First-principles data

Compound; Space group; Method; Result
Hf6PdGe2; P-62m; r2SCAN; "spectral width of the hyperbolic regime 0.00 eV; mean imaginary dielectric constant ε₂ due to interband transitions at wavelengths of 800 to 2500 nm 34"
MgInSb; Pnma; r2SCAN+rVV10 shifted to the HSE06 gap; "computed absorption onset relative to the band gap 0.37 eV; direct optical absorption onset E_onset at 10 μm⁻¹ 0.96 eV; direct optical absorption coefficient α at λ = 589 nm 75 per μm; η_max of an ideal 0.5 μm thick solar cell (direct transitions only) 5.4 %"